First-principles data

Compound, Space group, System, Functional, Result
In₃P₂Sb, F222, -, PBEsol0, calculated band gap 1.0 eV
In₂Ni₄MnLu, R3̄m, -, PET-OMat-S (machine-learned potential), bulk modulus 113 GPa
Sn4ZnSe5, I4/mmm, -, PBE, calculated band gap 0.0 eV
W2S3Se, -, "sheet, +4% uniaxial strain along a shortest lattice vector", Stillinger-Weber (force field), "energy relative to the unstrained cell 16.64 meV/atom; uniaxial stress, positive in tension 4.468 N/m"
TiZrSr₂O₆, P4/mmm, -, PBE, electron effective mass 0.63 m_e
MoHfN₂, P4/mmm, keeping the HfZrN₂ lattice, PBE, mean distance to the nearest neighbour 2.281 Å; mean distance from the Mo site to its 6 nearest neighbours 2.283 Å
Zr₂CaBaO₆, Fm3̄m, -, PBEsol+U, calculated smallest direct gap 3.229 eV
In4AlP4As, Imm2, -, MACE-MPA-0 (machine-learned potential), formation energy -0.3 eV/atom
alpha-cesium tin iodide, -, -, PBE+D3, calculated band gap 0.3 eV
Sn2STe, P4/mmm, -, PBEsol, calculated band gap 0.0 eV
Ga2Al2PAs3, Cm, +2% uniaxial strain along [100], PBEsol, calculated band gap 0.9 eV
SnZrBa₂O₆, P4/mmm, -1.5% uniaxial strain parallel to [001], rigid-ion Morse (force field), volume 14 Å³/atom